Computed values

Calculations on Pt2Au2CdGe [P-6m2] (at 4.5 GPa) with DFT (PBEsol) yield a density of states within about 0.2 eV of the Fermi energy of 0.395 states/eV per atom. With DFT (PBEsol), we obtain for Ru2CaBaO6 [I-42m, no. 121] a density of states within about 0.2 eV of the Fermi energy of 0.506 states/eV per atom, a spin polarisation of the electronic states near the Fermi level of -30.01 % and a largest local magnetic moment (spin contribution) of 1.231 μ_B.